First-principles data

compound & symmetry & system & functional & remark & result \\
\hline
Gd12Ga6Al10Hf3O48 & R-3, No. 148 & - & r²SCAN & the magnetic order is undecided & largest atomic moment 6.87 μB; magnetisation 0.00 T; lead of parallel spins over the best other order -1 meV per magnetic atom \\
CdZn3(OH)Se3Cl & P21/m, No. 11 & - & HSE06+D3 & - & computed least direct gap 2.54 eV; computed band gap with spin-orbit coupling 2.47 eV; density 4.96 g/cm³; energy above competing phases 54 meV/atom \\
Cs6RbSiAs7S15 & P1, No. 1 & - & r²SCAN & - & energy of formation -0.79 eV per atom \\
W2Tc3 & P42/mnm, No. 136 & (201) face & r²SCAN & - & work function 4.49 eV \\
HoErWB6 & Pbam, No. 55 & (231) face & r2SCAN+rVV10 & - & surface energy 2.63 J/m² \\
K2DyReO6 & Fm-3m, No. 225 & ion: H, by: interstitial, directions: 3 & a search for hops corrected in HSE06 (with a learned potential, which alone relaxed some or all structures) & here with no correction for the supercell's size & migration barrier for interstitial H in all three directions, by HSE06 0.82 eV \\
LiBaYS3 & Cmcm & - & r²SCAN & - & volume 23.7 Å³ per atom \\
Nb2WO8 & Pmmn, No. 59 & - & r²SCAN & - & density 5.37 g/cm³; energy above competing phases 10 meV/atom; cohesive energy 6.63 eV/atom \\
(CO2)2(SO3) & C2, No. 5 & (10-1) face & r2SCAN+rVV10 & - & surface energy 0.15 J/m² \\
YZrFe6B4 & Pmmm, No. 47 & - & r²SCAN & - & density 6.98 g/cm³; energy above competing phases 170 meV/atom; cohesive energy 5.47 eV/atom; states at Fermi level 0.49 per eV per atom \\
CsAlWSi2N5 & P1 & - & r2SCAN+rVV10 & - & volume 21.4 Å³ per atom \\
Rh5IrSe8 & P2, No. 3 & - & r²SCAN & - & energy of formation -0.46 eV per atom \\
RbCaCl3 (rubidium calcium trichloride) & Pnma, No. 62 & (010) face & r2SCAN+rVV10 & - & surface energy 0.34 J/m² \\
LiPd2Sn & Fm-3m, No. 225 & (110) face & r²SCAN & - & surface energy 0.97 J/m² \\
Ba5Ge2N6 & C2/c & - & r2SCAN+rVV10 & - & energy of formation -0.79 eV per atom \\
Li4Mg9Ta2O16 & R-3m, No. 166 & - & r²SCAN & - & density 4.71 g/cm³; energy above competing phases 52 meV/atom; cohesive energy 5.53 eV/atom \\
Fe17Al36 & P4/mmm, No. 123 & spin polarization neglected & r²SCAN & - & energy of formation -0.22 eV per atom \\
KCuTe & P63/mmc, No. 194 & - & r²SCAN & - & density 4.45 g/cm³; energy above competing phases -4 meV/atom; cohesive energy 3.04 eV/atom \\
AgAlI4 & Pnma, No. 62 & - & HSE & - & computed least direct gap 3.77 eV \\
BaSr3Te2Se2 & R-3m & - & r²SCAN & - & energy of formation -2.20 eV per atom \\
LaCo2Al9 & I41/amd, No. 141 & (210) face, spin polarization neglected & r²SCAN & - & surface energy 1.28 J/m² \\
Sr19O18(O2) & P4/n, No. 85 & - & r²SCAN & - & mean surface energy of the equilibrium shape 0.62 J/m²; share of the equilibrium shape on its main form of face 49 %; flatness of the equilibrium shape 1.76; elongation of the equilibrium shape 1; sphericity of the equilibrium shape 0.81; formation energy of a 5 nm particle -2.719 eV per atom \\
Ca2Ag3AuZr2O8 & P2, No. 3 & - & r²SCAN & - & net moment 0.00 μB per atom \\
CaNd2Os3Si9 & I4mm, No. 107 & - & r²SCAN & 4f levels left out & computed band gap 0.00 eV \\
K4Ba8SbAs3O4 & P1, No. 1 & - & r2SCAN+rVV10 & - & density 4.70 g/cm³; energy above competing phases 21 meV/atom; cohesive energy 3.97 eV/atom \\
Ba2Sc12Pd10CuSb12S2 & Pmm2, No. 25 & - & r²SCAN & - & volume 22.6 Å³ per atom \\
Rb3Ba70(BO3)24P23 & P-3m1, No. 164 & - & HSE & - & computed band gap 1.43 eV \\
Pt6Sn5 & C2/c, No. 15 & - & GGA-PBEsol & - & volume 19.4 Å³ per atom \\
TaIr3Pd2 & P4mm, No. 99 & - & r²SCAN & - & bulk modulus 273 GPa \\
In2Al2Si11C11O6 & P3m1, No. 156 & - & G0W0 from r2SCAN & - & computed band gap by G0W0 2.96 eV \\
Ba15LaAcSn15O48 & R3 & - & B3LYP & - & net moment 0.00 μB per atom \\
CsSc3O5 & Pmmm, No. 47 & - & GGA-PBEsol & - & volume 14.4 Å³ per atom \\